Computed values

Tl4MnS3 in #156
functional: r2SCAN meta-GGA
largest atomic magnetic moment: 4.09 Bohr magnetons
saturation magnetisation μ_0M_s: 0.00 T
energy of the lowest non-ferromagnetic order relative to the ferromagnetic state: -223 meV per magnetic atom

HgTi2N2Cl4 in #14
functional: r2SCAN meta-GGA
formation energy per atom: -1.47 eV per atom

RbCeCu2F8 in I422
functional: HSE06 hybrid DFT
Eg (HSE06): 1.85 eV

Mn2FeSi in F-43m, transition: Curie
functional: r²SCAN linear response, Monte Carlo
TC from linear-response Jij: 693 K

double perovskite Ba2LuNbO6
functional: an optimally tuned hybrid (PBE-based, with a spin-orbit correction)
computed Eg^dir − Eg (optimally tuned hybrid): 0.00 eV

Li2Ta2AlN2 in #194
functional: r2SCAN meta-GGA
theoretical density: 8.93 g/cm^3
ΔE vs. competing phases: 97 meV per atom
cohesion energy: 5.42 eV per atom
density of states at the Fermi level: 0.20 per eV per atom

TiTaC2 in #166
functional: DFT (PBE)
theoretical density: 9.80 g/cm^3
ΔE vs. competing phases: -58 meV per atom
cohesion energy: 8.06 eV per atom
density of states at the Fermi level: 0.30 per eV per atom

rock salt LiF
functional: DFT (PBE)
formation energy per atom: -2.94 eV per atom
experiment: formation enthalpy = -616 kJ/mol (298 K)